Computed values

When a lutetium atom occupying a scandium lattice site ($\mathrm{Lu_{Sc}}$) in ScNi$_{2}$Al$_{2}$ [P4/nmm] (1 out of 8) is calculated with r²SCAN, the unit-cell parameter a is 3.818 Å, the c-axis lattice parameter is 10.34 Å, the average distance from the dopant site to its 16 nearest neighbors is 3.092 Å and the volumetric strain based on volume per atom is 0.494 %.
We ran PBEsol on a copper atom occupying a mercury lattice site ($\mathrm{Cu_{Hg}}$) in CsLiHgSe$_{2}$ [Cmme] (1 out of 6) and found that its substitution energy E$_{sub}$ is 1.08 eV.
We ran mBJ on Li$_{5}$CrCl$_{8}$ [Cmmm] and found that its largest local spin magnetic moment μ$_{spin}$ is 2.759 μ_B.
We ran r²SCAN on a ruthenium atom occupying a vanadium lattice site ($\mathrm{Ru_{V}}$) in MgVO$_{3}$ [Cmcm] (1 out of 6) and found that its net μ$_{spin}$ per cell is 7 μ_B and its largest local spin magnetic moment μ$_{spin}$ is 1.067 μ_B.
When an antimony atom occupying a tin lattice site ($\mathrm{Sb_{Sn}}$) (site 3 of 3) in Cu$_{4}$Sn$_{3}$Bi [Pmm2] (Sb doping level: 8.33%) is calculated with r²SCAN, the DOS within ~0.4 eV of E$_{F}$ is 0.350 states/eV per atom.
We ran optB86b-vdW on a neutral yttrium vacancy ($\mathrm{V_{Y}}$) in Mg$_{2}$YBiO$_{6}$ [R3] (40-atom supercell) and found that its calculated largest energy gap near the Fermi level is 1.176 eV and its calculated HOMO-LUMO gap is 0.188 eV.
We ran LDA on the Y$_{5}$SiSe$_{5}$(100) surface [C2/m] (thickness t = 12.1 Å) and found that its work function Φ is 3.74 eV.
We ran PBE0-1/3 on a selenium atom occupying a carbon lattice site ($\mathrm{Se_{C}}$) in AgNCO [P2$_{1}$/m] (1 out of 8) (remark: doubtful) and found that its calculated largest energy gap near the Fermi level is 3.456 eV.